According to r2SCAN, Zr5Sn3P (No. 193) has an E_f of -0.93 eV atom⁻¹.